compound & method & remark & k$_{hop}$,2 per path, second-easiest direction (T = 25 °C) [s⁻¹] & k$_{hop}$,2 per path, second-easiest direction (T = 100 °C) [s⁻¹] & k$_{hop}$,2 per path, second-easiest direction (T = 250 °C) [s⁻¹] & k$_{hop}$,2 per path, second-easiest direction (T = 400 °C) [s⁻¹] \\
\hline
single Co atom adsorbed on Cu(110) & transition-state theory on RPBE with r²SCAN+rVV10's prefactor & the same calculation in r2SCAN+rVV10 missed its lab check on barriers & 5e-10 & 1.3e-05 & 1.3 & 810 \\